Simulation summary

Compound  Space group  System  Method  Remark  Result
Ga2Si2O7  C2/m, monoclinic  same cell size and shape as In2Si2O7  HSE  -  calculated minimum direct energy gap 3.948 eV
ordered Ta0.5Nb0.5N  Amm2, orthorhombic  -  optB88-vdW  doubtful: the pseudopotential, basis or grid may have caused an error  volume per atom 11 A^3/atom
SrPbLaTaO6  Cm, monoclinic  -  OFR2  -  volume per atom 15 A^3/atom
AgZnPO4  I-4, tetragonal  ε_biax = +1.6% in the (001) plane, all other strains zero  PBEsol+U  -  softest optical mode frequency at q = 0 (negative if unstable) 62.92 cm⁻¹; mean clamped-ion dielectric constant 3.131; direction-averaged n(0) 1.769; optical anisotropy Δn (ne − no) -0.015